Computed values

Ca2MgPd4Sb3 [P-4m2], neutral antisite magnesium on the palladium sublattice (Mg(Pd)) (site 2 of 3), 30-atom supercell, elemental reference states by r2SCAN meta-GGA → ΔEf 0.17 eV
ordered Mg2Sn0.5Ge0.5O4 [Cm] by HSE06+BSE → refractive index at 589 nm including excitonic effects 1.930
(1 0 0)-oriented BaSn2Ge2 surface [I4/mmm], 4.9-Å-thick slab by r2SCAN meta-GGA → workfunction 3.54 eV
La6SnBi [P4/mmm], neutral Sn-on-Bi antisite, 32-atom cell, from the pure elements by HSE06 hybrid DFT (remark: doubtful: it includes the strain energy of another functional's geometry) → ΔEf 0.20 eV
(1 0 0)-oriented PdZrSb2 surface [P4/nmm], 6.3-Å-thick slab by HSE06 hybrid DFT → workfunction 4.53 eV
(10-10)-oriented V2Fe3Si surface [P63/mmc], 8.0-Å-thick slab by r2SCAN+rVV10 (remark: doubtful) → electronic density of states near the Fermi level (within about 0.2 eV) 0.791 states/eV per atom, spin polarization P close to the Fermi level -19.12 %, largest single-site spin moment (m_max) 3.190 Bohr magnetons
Rh3Al4 [C2/m] by DFT (PBEsol) → electronic density of states near the Fermi level (within about 0.4 eV) 0.430 states/eV per atom
Pt2AuZn7 [P3m1] by r2SCAN+D3(BJ)-ATM+SOC (remark: doubtful: it includes the strain energy of another functional's geometry) → formation energy from the elements -0.28 eV atom⁻¹
D022 TaPd3 [I4/mmm], Sn substituting for Ta, 11.1% Sn by HISS → electronic density of states near the Fermi level (within about 0.4 eV) 0.268 states/eV per atom
Ti4MoNi [P4/mmm] by HSE06 hybrid DFT → electronic density of states near the Fermi level (within about 0.4 eV) 1.017 states/eV per atom
orthorhombic ZnSiN2 [Pna21], Ni substituting for Si, 1 in 8 by r2SCAN meta-GGA → a-axis length 5.269 Å, lattice parameter b 6.242 Å, c-axis lattice parameter 5.052 Å, mean dopant–neighbour distance over the 4 closest atoms 1.866 Å, ΔV/V (per-atom volumes) 1.067 %
Ag9Cu9Al17In [R3m] by r2SCAN meta-GGA → a-axis length 8.605 Å, c-axis lattice parameter 25.82 Å
YRu6P4 [P-6m2], neutral antisite ruthenium on the phosphorus sublattice (Ru(P)) (9-fold site), 33-atom host supercell by DFT (PBEsol) (remark: doubtful: the average over energy may be far from the value at the Fermi level itself, and can even change the other way) → electronic density of states near the Fermi level (within about 0.4 eV) 0.426 states/eV per atom
Ca2SnO4 [Pbam], As substituting for Sn, 1 in 4 by r2SCAN+SOC (remark: doubtful: it includes the strain energy of another functional's geometry) → substitution energy E_sub 3.13 eV
(11-20)-oriented SrBeAsH surface [P3m1], 4.0-Å-thick slab by r2SCAN+D3(BJ) → electron affinity χ 2.36 eV
Cd5ZnS4Se2 [Pmm2], indium incorporated on the cadmium sublattice (In(Cd)) (next to 2 S and 2 Se), site fraction 1/20 by DFT (PBEsol) → substitution energy E_sub 0.73 eV
Ge4C [C2/m] by AM05 → electronic density of states near the Fermi level (within about 0.2 eV) 0.061 states/eV per atom
Hf4ZrTi3O4 [Cm] by vdW-DF3-opt2 (remark: doubtful: it includes the strain energy of another functional's geometry) → HfTiO–HfZrO mixing energy (P2/m endmembers as reference) 12.04 meV per atom
ordered Cd0.875Hg0.125S0.75Se0.25 [P3m1] by B3PW91 → calculated largest Eg near the Fermi energy 1.521 eV, calculated occupied-unoccupied gap 1.521 eV
A15 Nb3Al, gallium incorporated on the aluminum sublattice (Ga(Al)), 25% Ga doping by optB88-vdW (remark: doubtful: the cells may differ in a second way, such as a distortion that only some of them made, so their differences needn't come from the stated change) → electronic density of states near the Fermi level (within about 0.4 eV) 1.260 states/eV per atom
ZrVS2Se2 [P-3m1] by r2SCAN+D3(BJ) → a-axis length 3.554 Å, c-axis lattice parameter 11.86 Å
CaLaCo4 [F-43m], neutral antisite lanthanum on the calcium sublattice (La(Ca)), 24-atom host supercell by DFT (PBEsol) → electronic density of states near the Fermi level (within about 0.4 eV) 1.342 states/eV per atom, spin polarization P close to the Fermi level -48.59 %, cell spin magnetic moment 10.15 Bohr magnetons, largest single-site spin moment (m_max) 0.809 Bohr magnetons
(0 1 0)-oriented Zr2NiS4 surface [Cm], 3.6-Å-thick slab by DFT-LDA → ionization potential 5.30 eV
Rb2PbSnGeSe4 [Cm] by r2SCAN meta-GGA (remark: doubtful: two programs disagree under PBEsol) → harmonic mean of the directional hole effective masses 0.518 m₀
CaPtAs [P-6m2] by DFT-LDA → electronic density of states near the Fermi level (within about 0.2 eV) 0.524 states/eV per atom
SnSi2Ge3 [P21], Nb substituting for Sn, 1 in 4 by r2SCAN meta-GGA → a-axis length 5.797 Å, lattice parameter b 5.676 Å, c-axis lattice parameter 9.001 Å, mean dopant–neighbour distance over the 4 closest atoms 2.556 Å, ΔV/V (per-atom volumes) -0.408 %
Ir2Rh [I4/mmm], (001) surface, 11.4 Å film by SevenNet-0 (machine-learned potential) → surface energy 2.18 J/m^2
(1 0 1)-oriented Ca5Pd4Ag surface [P4/mmm], 6.9-Å-thick slab by DFT (PBEsol) → surface energy 1.16 J/m^2
Sc4Ga3Ge [Pmm2], lithium incorporated on the gallium sublattice (Li(Ga)) (site 1 of 3), site fraction 1/12 by r2SCAN meta-GGA → a-axis length 3.826 Å, lattice parameter b 4.047 Å, c-axis lattice parameter 10.20 Å, mean dopant–neighbour distance over the 9 closest atoms 2.870 Å, ΔV/V (per-atom volumes) 0.346 %
(11-20)-oriented Ba2MgAu surface [R3m], 19.0-Å-thick slab by r2SCAN+SOC → workfunction 2.66 eV
Ba2Au3Zn4Ge [P-4m2] by BEEF-vdW → electronic density of states near the Fermi level (within about 0.4 eV) 0.466 states/eV per atom
(11-20)-oriented BaSrIrGa surface [R3m], 8.7-Å-thick slab by r2SCAN+SOC → workfunction 2.68 eV